DFT results

crystal  method  remark  result
amorphous HfO2/La2O3-doped Ta2O5 (11.3 mol% HfO2 and 6.6 mol% La2O3)  r²SCAN with HSE06's shift  a learned potential made the glass  calculated Tauc gap 4.700 eV; refractive index at 633 nm 2.113
a-Al2O3-SrO-La2O3 (molar ratio 36.2:55.1:8.7)  r²SCAN with HSE06's shift  a learned potential made the glass  calculated Tauc gap 5.252 eV; refractive index at 633 nm 1.747
a-Hf0.4Sc0.34Zr0.26O1.13N0.46  r²SCAN with HSE06's shift  a learned potential made the glass  calculated Tauc gap 3.564 eV; refractive index at 633 nm 2.353
a-Hf0.5Al0.25La0.25O1.48N0.18  r²SCAN with HSE06's shift  a learned potential made the glass  calculated Tauc gap 4.454 eV; refractive index at 633 nm 2.076
a-HfO2-SiO2 (32 mol% SiO2, balance HfO2)  r²SCAN with HSE06's shift  a learned potential made the glass  calculated Tauc gap 5.667 eV; refractive index at 633 nm 1.910
a-SiO2-Al2O3-GeO2-B2O3 (molar ratio 39.2:19:30.1:11.8)  r²SCAN with HSE06's shift  a learned potential made the glass  calculated Tauc gap 5.877 eV; refractive index at 633 nm 1.549
a-In2O3-ZnO-WO3 (molar ratio 42.9:35.7:21.4)  r²SCAN with HSE06's shift  a learned potential made the glass  calculated Tauc gap 2.948 eV; refractive index at 633 nm 2.110
a-Al2O3-SiO2 (molar ratio 35.1:64.9)  r²SCAN with HSE06's shift  a learned potential made the glass  calculated Tauc gap 6.212 eV; refractive index at 633 nm 1.569
a-Ge30Se30Te40  r²SCAN with HSE06's shift  a learned potential made the glass; this method failed a lab check: Tauc gap, between like materials  calculated Tauc gap 0.729 eV
amorphous Ta58Mg24Al10Si8 oxide  r²SCAN with HSE06's shift  a learned potential made the glass  calculated Tauc gap 4.922 eV; refractive index at 633 nm 1.917
amorphous Ge41Ga15Se22Te22  r²SCAN with HSE06's shift  a learned potential made the glass; this method failed a lab check: Tauc gap, between like materials  calculated Tauc gap 0.632 eV
amorphous Sb31Ge28Te26Se15  r²SCAN with HSE06's shift  a learned potential made the glass; this method failed a lab check: Tauc gap, between like materials  calculated Tauc gap 0.402 eV